Simulation summary

HSE gives the point defect Li(Zn) in cubic ZnSe (chemical potentials referenced to the elemental phases) (remark: not checked against measurements) an E_form (EF at midgap) of -0.26 eV, a lowest-formation-energy charge state at midgap of -1 e and a charge-state -1 formation energy (EF at the VB maximum) of 0.95 eV.